Formula & System & Theory & Remark & Rice-Wang change in work of separation per solute atom, solute on the Ru fracture surface (negative if embrittling) [eV] \\
\hline
molybdenum at the coincidence-lattice interface of ruthenium (0001) with the titanium-terminated (111) face of TiN & 1 solute per 1.01 nm², 16:13 surface unit cell match, twist angle 13.9°, TiN strain 0.3% and 0.3% & PBEsol & the same calculation in r2SCAN missed its lab check; an idealized interface, with no sites tried inside the TiN; the conductor would break within itself first & -0.27 \\